DFT results

According to PET-OMat-S (machine-learned potential), ZrNiCu4 [F-43m] has a shear modulus (Hill average) of 50.75 GPa, a Young's modulus (Hill average) of 135.9 GPa, an elastic constant C11 of 208.3 GPa, an elastic constant C12 of 106.6 GPa, an elastic constant C44 of 50.66 GPa and a Poisson's ratio (Hill average) of 0.339.

According to PBEsol+U+SOC, GdPdZn2Al [Imm2] has a magnetic moment of 1.4 μB/atom.

At the BEEF-vdW level, Pt7Ni2 [P-31m] shows a volume of 15 Å³/atom.

At the vdW-DF2 level, CaSn2N2 [R-3m] (remark: without LO-TO splitting) shows a highest zone-center phonon of 495 cm-1.

At the HSE06 hybrid DFT level, LiBaGaSb2 [I-4m2] shows a calculated smallest direct gap of 0.284 eV.

At the r2SCAN meta-GGA level, KRb3Pt2H4 [P-4m2] (-1.6% strain applied along the [100] axis) (remark: without LO-TO splitting) shows a highest zone-center phonon of 2016 cm-1.

According to DFT (PBEsol), CrCu4In [F-43m] has a bulk modulus of 133 GPa.

According to HSE06+D3, Se2Te [C2] has a lowest optical phonon at the zone centre (negative if imaginary) of 94.17 cm⁻¹.

According to DFT (PBEsol), CsLi2RhCl6 [R-3] has a volume of 27 Å³/atom.

According to DFT (PBEsol), CaPb2MoO6 [C2/m] has a transverse speed of sound in a polycrystal of 2.197 km/s and an elastic Debye temperature of 305.5 K.

At the HSE06 hybrid DFT level, SnPbS2 [Pm] (remark: doubtful: the cells may differ in a second way, such as a distortion that only some of them made, so their differences needn't come from the stated change) shows a calculated band gap of 1.0 eV. Experiment gives SnPbS2 (Pnma) an optical gap of 1.05 eV.

According to SG4, Lu2Cl3I3 [P-6] (remark: doubtful) has a hole mass (harmonic mean over directions) of 0.418 m_e.

According to rVV10, TaGaSCl4 [C2] (remark: without LO-TO splitting) has a highest zone-center phonon of 470 cm-1.

At the SOGGA level, CaLaAuCu [F-43m] shows a volume of 23 Å³/atom.

According to HSE06+D3(BJ), Sn3S2Se4 [P3m1] (+1% uniaxial strain along [0001]) has a calculated band gap of 1.3 eV.

At the HISS level, BaSrCaS3 [C2/m] shows a calculated band gap of 3.6 eV.